We ran PBEsol on MgCo2P2 (Fmmm) and found that its density of states within about 0.4 eV of the Fermi level is 0.554 states/eV per atom, its shear modulus (Hill average) is 76.09 GPa, its Young's modulus (Hill average) is 198.1 GPa, its Poisson's ratio (Hill average) is 0.302, its longitudinal speed of sound in a polycrystal is 7.023 km/s and its transverse speed of sound in a polycrystal is 3.741 km/s.
When a Se-for-P substitution (site 2 of 2) in Sc8P3S4 (C2/m) (sublattice concentration 1/6) is calculated with PBEsol, the density of states within about 0.4 eV of the Fermi level is 0.417 states/eV per atom.